Simulation summary

Compound; Space group; System; Functional; Remark; Result; measured
B₈Ga₂Hf₅; P6̄m2; -; DFT-r2SCAN; -; "Wulff-shape surface energy Σγ_hkl A_hkl/ΣA_hkl 1.77 J m⁻²; proportion of the equilibrium particle surface occupied by the dominant facet type 52 %; Wulff shape flatness 2.61; elongation of the equilibrium morphology 1; equilibrium morphology sphericity 0.80; energy of formation of a 5 nm nanocrystal -0.699 eV atom⁻¹"; -
Hf₉N₂₂Zr₁₂; P3̄m1; -; DFT-r2SCAN; -; "Wulff-shape surface energy Σγ_hkl A_hkl/ΣA_hkl 0.33 J m⁻²; proportion of the equilibrium particle surface occupied by the dominant facet type 90 %; Wulff shape flatness 15.86; elongation of the equilibrium morphology 1; equilibrium morphology sphericity 0.34"; -
In₂MgTe₄; I4̄; -; r2SCAN+rVV10; -; "Wulff-shape surface energy Σγ_hkl A_hkl/ΣA_hkl 0.51 J m⁻²; proportion of the equilibrium particle surface occupied by the dominant facet type 36 %; Wulff shape flatness 1; elongation of the equilibrium morphology 1.06; equilibrium morphology sphericity 0.96; energy of formation of a 5 nm nanocrystal -0.467 eV atom⁻¹"; -
As₂MgO₅; P1̄; -; DFT-r2SCAN; with most of the surface rearranged; "Wulff-shape surface energy Σγ_hkl A_hkl/ΣA_hkl 0.46 J m⁻²; proportion of the equilibrium particle surface occupied by the dominant facet type 43 %; Wulff shape flatness 1.43; elongation of the equilibrium morphology 1.15; equilibrium morphology sphericity 0.83; energy of formation of a 5 nm nanocrystal -1.712 eV atom⁻¹"; -
Cs₂SSe₂Sn; C2/m; -; r2SCAN+rVV10; -; "Wulff-shape surface energy Σγ_hkl A_hkl/ΣA_hkl 0.22 J m⁻²; proportion of the equilibrium particle surface occupied by the dominant facet type 36 %; Wulff shape flatness 1.23; elongation of the equilibrium morphology 1.27; equilibrium morphology sphericity 0.88; energy of formation of a 5 nm nanocrystal -1.058 eV atom⁻¹"; -
delafossite AgCoO₂; R3̄m; -; r2SCAN+U; -; "Wulff-shape surface energy Σγ_hkl A_hkl/ΣA_hkl 1.40 J m⁻²; proportion of the equilibrium particle surface occupied by the dominant facet type 71 %; Wulff shape flatness 1; elongation of the equilibrium morphology 1.45; equilibrium morphology sphericity 0.86; energy of formation of a 5 nm nanocrystal -0.802 eV atom⁻¹"; -
fcc Zr; -; -; DFT-r2SCAN; -; "Wulff-shape surface energy Σγ_hkl A_hkl/ΣA_hkl 1.63 J m⁻²; Wulff shape flatness 1; elongation of the equilibrium morphology 1; equilibrium morphology sphericity 0.98; energy of formation of a 5 nm nanocrystal 0.361 eV atom⁻¹"; Zr (α (hcp), P63/mmc): mean surface energy = 1.9 J/m²
O₄Pb₂Ti; P4₂/mbc; -; r2SCAN+U; -; "Wulff-shape surface energy Σγ_hkl A_hkl/ΣA_hkl 0.45 J m⁻²; proportion of the equilibrium particle surface occupied by the dominant facet type 35 %; Wulff shape flatness 1; elongation of the equilibrium morphology 1.58; equilibrium morphology sphericity 0.91; energy of formation of a 5 nm nanocrystal -2.126 eV atom⁻¹"; -
AlPt₈Si₈Ti₇; F4̄3m; -; DFT-r2SCAN; -; "Wulff-shape surface energy Σγ_hkl A_hkl/ΣA_hkl 1.82 J m⁻²; Wulff shape flatness 1; elongation of the equilibrium morphology 1; equilibrium morphology sphericity 0.92; energy of formation of a 5 nm nanocrystal -0.749 eV atom⁻¹"; -
KN₄TiZr₂; R3̄m; -; DFT-r2SCAN; -; "Wulff-shape surface energy Σγ_hkl A_hkl/ΣA_hkl 0.89 J m⁻²; proportion of the equilibrium particle surface occupied by the dominant facet type 70 %; Wulff shape flatness 1.64; elongation of the equilibrium morphology 1; equilibrium morphology sphericity 0.81; energy of formation of a 5 nm nanocrystal -1.457 eV atom⁻¹"; -
Ta7W; Im-3m; -; r2SCAN+rVV10; -; "Wulff-shape surface energy Σγ_hkl A_hkl/ΣA_hkl 3.12 J m⁻²; proportion of the equilibrium particle surface occupied by the dominant facet type 50 %; Wulff shape flatness 1; elongation of the equilibrium morphology 1; equilibrium morphology sphericity 0.97; energy of formation of a 5 nm nanocrystal 0.408 eV atom⁻¹"; -
Li₆NaO₂₀RbSi₈; P2/m; -; r2SCAN+rVV10; -; "Wulff-shape surface energy Σγ_hkl A_hkl/ΣA_hkl 0.66 J m⁻²; proportion of the equilibrium particle surface occupied by the dominant facet type 63 %; Wulff shape flatness 3.62; elongation of the equilibrium morphology 1.07; equilibrium morphology sphericity 0.68; energy of formation of a 5 nm nanocrystal -2.724 eV atom⁻¹"; -
CsIr₂O₄; P2₁/m; -; DFT-r2SCAN; -; "Wulff-shape surface energy Σγ_hkl A_hkl/ΣA_hkl 0.56 J m⁻²; proportion of the equilibrium particle surface occupied by the dominant facet type 43 %; Wulff shape flatness 2.61; elongation of the equilibrium morphology 1.01; equilibrium morphology sphericity 0.79; energy of formation of a 5 nm nanocrystal -0.937 eV atom⁻¹"; -
hcp Ni; P6₃/mmc; -; DFT-r2SCAN; -; "Wulff-shape surface energy Σγ_hkl A_hkl/ΣA_hkl 2.20 J m⁻²; proportion of the equilibrium particle surface occupied by the dominant facet type 42 %; Wulff shape flatness 1.01; elongation of the equilibrium morphology 1; equilibrium morphology sphericity 0.95; energy of formation of a 5 nm nanocrystal 0.230 eV atom⁻¹"; Ni (Fm-3m): mean surface energy = 2.28 J/m² (crystal-vapor)
HfS₂SeSn; Pnma; -; r2SCAN+rVV10; -; "Wulff-shape surface energy Σγ_hkl A_hkl/ΣA_hkl 0.33 J m⁻²; proportion of the equilibrium particle surface occupied by the dominant facet type 42 %; Wulff shape flatness 1.22; elongation of the equilibrium morphology 2.5; equilibrium morphology sphericity 0.80; energy of formation of a 5 nm nanocrystal -1.189 eV atom⁻¹"; -
NdScSi; I4/mmm; -; r2SCAN+rVV10; -; "Wulff-shape surface energy Σγ_hkl A_hkl/ΣA_hkl 1.23 J m⁻²; proportion of the equilibrium particle surface occupied by the dominant facet type 41 %; Wulff shape flatness 1.37; elongation of the equilibrium morphology 1; equilibrium morphology sphericity 0.91; energy of formation of a 5 nm nanocrystal -0.476 eV atom⁻¹"; -
GdO2; C2/m; -; r2SCAN+rVV10; -; "Wulff-shape surface energy Σγ_hkl A_hkl/ΣA_hkl 1.15 J m⁻²; proportion of the equilibrium particle surface occupied by the dominant facet type 55 %; Wulff shape flatness 1.01; elongation of the equilibrium morphology 1.11; equilibrium morphology sphericity 0.86; energy of formation of a 5 nm nanocrystal -3.058 eV atom⁻¹"; -
Au₁₈Ba₃Cs₂; R3̄m; -; r2SCAN+rVV10; -; "Wulff-shape surface energy Σγ_hkl A_hkl/ΣA_hkl 0.36 J m⁻²; proportion of the equilibrium particle surface occupied by the dominant facet type 67 %; Wulff shape flatness 4.32; elongation of the equilibrium morphology 1; equilibrium morphology sphericity 0.66; energy of formation of a 5 nm nanocrystal -0.290 eV atom⁻¹"; -
FeMnO₄Y; C2/m; -; DFT-r2SCAN; -; "Wulff-shape surface energy Σγ_hkl A_hkl/ΣA_hkl 0.75 J m⁻²; proportion of the equilibrium particle surface occupied by the dominant facet type 42 %; Wulff shape flatness 1.02; elongation of the equilibrium morphology 1.03; equilibrium morphology sphericity 0.85; energy of formation of a 5 nm nanocrystal -2.466 eV atom⁻¹"; -
O₂Ti; I4/mmm; -; DFT-r2SCAN; -; "Wulff-shape surface energy Σγ_hkl A_hkl/ΣA_hkl 0.63 J m⁻²; proportion of the equilibrium particle surface occupied by the dominant facet type 75 %; Wulff shape flatness 1; elongation of the equilibrium morphology 1.82; equilibrium morphology sphericity 0.82; energy of formation of a 5 nm nanocrystal -3.214 eV atom⁻¹"; O2Ti (rutile, P42/mnm): mean surface energy = 2.2 J/m² (surface enthalpy)
Si₃Y₄; I4̄3d; face: (1 0 0); r2SCAN+rVV10; -; "Wulff-shape surface energy Σγ_hkl A_hkl/ΣA_hkl 1.49 J m⁻²; Wulff shape flatness 1; elongation of the equilibrium morphology 1; equilibrium morphology sphericity 0.98; energy of formation of a 5 nm nanocrystal -0.570 eV atom⁻¹; proportion of the equilibrium crystal habit covered by {100} faces 16 %"; -
LiO₈P₂Sb; C2/m; -; DFT-r2SCAN; -; "Wulff-shape surface energy Σγ_hkl A_hkl/ΣA_hkl 0.56 J m⁻²; proportion of the equilibrium particle surface occupied by the dominant facet type 41 %; Wulff shape flatness 2.63; elongation of the equilibrium morphology 1.07; equilibrium morphology sphericity 0.75; energy of formation of a 5 nm nanocrystal -2.058 eV atom⁻¹"; -
V2W3Hg; P4/nmm; -; DFT-r2SCAN; -; "Wulff-shape surface energy Σγ_hkl A_hkl/ΣA_hkl 1.23 J m⁻²; proportion of the equilibrium particle surface occupied by the dominant facet type 68 %; Wulff shape flatness 4.21; elongation of the equilibrium morphology 1; equilibrium morphology sphericity 0.66; energy of formation of a 5 nm nanocrystal 0.253 eV atom⁻¹"; -
GaSb5; P3m1; -; r2SCAN+rVV10; -; "Wulff-shape surface energy Σγ_hkl A_hkl/ΣA_hkl 0.47 J m⁻²; proportion of the equilibrium particle surface occupied by the dominant facet type 26 %; Wulff shape flatness 1.44; elongation of the equilibrium morphology 1; equilibrium morphology sphericity 0.92; energy of formation of a 5 nm nanocrystal 0.091 eV atom⁻¹"; -